Task: estimate the r²SCAN result for a Ni2MgSb(110) slab (Fm-3m) (4.3 Å thin film) (remark: doubtful).
Answer: density of states within about 0.2 eV of the Fermi level 0.630 states/eV per atom